Computed values

Q: What does r2SCAN give for the Na_Sn–F_O complex in alpha-tin monoxide (space group P4/nmm) (charge 0, atom: F with 1 Na at 2.22 Å, 3 Sn at 2.33 to 2.39 Å and 4 O at 2.62 to 2.77 Å, part of the defect)?
A: The Bader charge of F (ground state) is -0.84 e.

Task: estimate the HSE06 result for the O_i–Pt_Si complex in diamond cubic silicon (total spin moment of 0 μB in the 0 charge state and 1 μB in the -1 charge state) (remark: such values missed their lab check).
Answer: emission width at 0 K (hole capture at charge -1) 0.12 eV

Task: estimate the r2SCAN ΔSCF on r2SCAN+rVV10 geometries result for a surface W atom (bonded to O and 10 W, and to 2 O of the adsorbate; 1.1 Å below the adsorbate-free surface's top heavy atom) beside reacted RuO4 (split into O2Ru (on W) and 2 × O (on W)) on W(110)-(2×1) with 0.5 ML of O in threefold hollow sites (at a coverage of 0.88/nm²) (remark: its lab check passed, but had no case like this; other products may be lower).
Answer: core-level W 4f7/2 binding energy (from the Fermi level, calibrated to one measured line) 31.95 eV, core-level W 4f7/2 binding-energy shift (relative to the substrate's own line) 0.56 eV, initial-state part of the W 4f7/2 shift (relative to the substrate's own line) 0.67 eV and final-state (screening) part of the W 4f7/2 shift (relative to the substrate's own line) -0.11 eV

Task: estimate the r2SCAN result for an In atom (neighbours O at 2.16, 2.16, 2.18, 2.19, 2.27 and 2.42 Å; nearest metal In at 3.22 Å; 6.21 Å from the defect) at an O vacancy holding one H (charge 0; as H on metal; the missing O was bonded to 2 In and 1 Ga; nearest metals Ga at 2.1 Å, In at 2.4 Å, In at 2.8 Å, In at 3.2 Å and In at 3.5 Å) in amorphous multicomponent oxide with In, Ga and Zn cations in a mole ratio of 10:1:1 (remark: not checked against measurements; a learned potential made the glass; it may ionize in a larger cell; this method's Ga and In couplings were 30 to 70% too small in two measured radicals; the isotropic part lacks core polarization; this form is never the stable one in HSE06).
Answer: isotropic ¹¹⁵In hyperfine coupling 114 MHz, principal ¹¹⁵In hyperfine value (smallest in size) 112 MHz, principal ¹¹⁵In hyperfine value (middle in size) 112 MHz and principal ¹¹⁵In hyperfine value (largest in size) 119 MHz

Q: What does r2SCAN with HSE06 band edges give for the Ag_i defect in ordered Mg0.5Zn0.5O (space group Pmc2_1) (ordered alloy, at the chemical-potential limit that minimizes the defect formation energy, μ_Ag = 0 eV referenced to the element) (remark: a lower state may be missing; an unsure finite-size correction; not checked against measurements)?
A: The formation energy with Fermi level at valence band top (charge +2) is 0.66 eV.

Q: What does LAK on r2SCAN geometries give for an O atom (bonded to 3 Ga; 3.87 Å from the defect) at interstitial H (charge +1; as a hydroxyl; nearest metals Ga at 2.4 Å, Zn at 2.5 Å, Zn at 2.6 Å, Ga at 2.8 Å and Ga at 3.1 Å) in a-Ga-Zn-O (cation ratio Ga:Zn = 2:1) (remark: such values missed their lab check; a learned potential made the glass)?
A: The quadrupole coupling C_Q of ¹⁷O is 5.90 MHz.

Task: estimate the PBEsol on r2SCAN+rVV10 geometries result for a free-standing 4-cation-layer (0001) slab of hexagonal P-3m1 La2O3 ((2×2) cell, 1 × (O replaced by 2 Cl) on each face per 53 Å² cell, indexed on a 3.9 × 3.9 × 6.1 Å cell) (remark: not checked against measurements; the film left that phase as it relaxed, and what it became depends on the search).
Answer: excess energy per surface area (mean of both faces, relative to the crystal and free HCl and H2O at 0 K) 0.032 J/m², energy relative to the bulk hexagonal (P-3m1) phase and free HCl and H2O at 0 K 13.4 meV per cation, energy change from the bare film (per O replaced by 2 Cl, taking up HCl and giving off H2O, negative if favorable) -2.541 eV and magnitude of the difference between its faces' vacuum levels 0.00 eV

Task: estimate the LAK on r2SCAN geometries result for the O atom (of those within 4 Å) whose 1s level changes most at an O vacancy holding one H (charge -1; with two electrons trapped on metals) in a-In-Zn-O (cation ratio In:Zn = 1:3) (remark: such values missed their lab check; a learned potential made the glass; most sites may ionize in a larger cell; some sites aren't minima in HSE06; some sites include a lasting rearrangement of the glass; most sites are probably less stable than at charge +1).
Answer: size of the quadrupole coupling C_Q of ¹⁷O (mean over the 3 sites where it's bonded to 1 In and 3 Zn) 2.42 MHz, size of the quadrupole coupling C_Q of ¹⁷O (mean over the 3 sites where it's bonded to 3 Zn) 3.73 MHz and size of the quadrupole coupling C_Q of ¹⁷O (mean over the 5 sites where it's bonded to 4 Zn) 2.34 MHz